DFT results

Q: What does PET-OMat-S (machine-learned potential) give for intermetallic PtLi₈ [I4/mmm]?
A: The formation energy from the elements is -0.19 eV atom⁻¹.

Q: What does PBEsol give for intermetallic Au₂Ag₂SnBi [Cmcm]?
A: The formation energy from the elements is -0.08 eV atom⁻¹.

Task: estimate the PBEsol result for In₃Ga₄NAs₆ [Cm].
Answer: formation energy from the elements -0.20 eV atom⁻¹

Q: What does r²SCAN give for intermetallic Ti₂Ni₇ [Fmmm]?
A: The formation energy from the elements is -0.30 eV atom⁻¹.

Task: estimate the AM05 result for Zr2MoGe2 [P4/mbm].
Answer: formation energy from the elements -0.75 eV atom⁻¹

Q: What does HSE06 give for ordered Hg₀.₅Mg₀.₂₅Zn₀.₂₅Se [Ama2]?
A: The formation energy from the elements is -0.72 eV atom⁻¹.

Task: estimate the PBEsol result for a 2D sheet of ordered PtS₀.₅Se₁.₅.
Answer: formation energy from the elements -0.37 eV atom⁻¹

Task: estimate the LDA result for Y2HfZrZn12 [P-6m2] (remark: doubtful: it includes the strain energy of another functional's geometry).
Answer: formation energy from the elements -0.28 eV atom⁻¹

Task: estimate the HSE06 result for MnFe₂SiGe [Pmm2] (remark: doubtful: it includes the strain energy of another functional's geometry).
Answer: formation energy from the elements 0.01 eV atom⁻¹

Q: What does PBEsol give for intermetallic FeAu₄Cu₃ [Pmmm]?
A: The formation energy from the elements is 0.03 eV atom⁻¹.

Task: estimate the optB88-vdW result for TaMo₂C₂ (tantalum molybdenum carbide) [R3̄m] (remark: doubtful: it includes the strain energy of another functional's geometry).
Answer: formation energy from the elements -0.35 eV atom⁻¹

Task: estimate the PET-OMat-S (machine-learned potential) result for intermetallic Sc₆CrIr₅ [Immm].
Answer: formation energy from the elements -0.83 eV atom⁻¹

Q: What does HSE06 give for Nb₄CuTe₈ (niobium copper telluride) [F4̄3m]?
A: The formation energy from the elements is -0.47 eV atom⁻¹.

Task: estimate the r2SCAN+rVV10 result for intermetallic Ca₄Ni₄Ga [C2/m].
Answer: formation energy from the elements -0.21 eV atom⁻¹

Q: What does r²SCAN give for HfTiCoSi₂ (hafnium titanium cobalt silicide) [I4̄m2] (remark: doubtful)?
A: The formation energy from the elements is -0.25 eV atom⁻¹.

Q: What does PBEsol give for Y₅Mo₂S₁₂ (yttrium molybdenum sulfide) [C2/m]?
A: The formation energy from the elements is -1.57 eV atom⁻¹.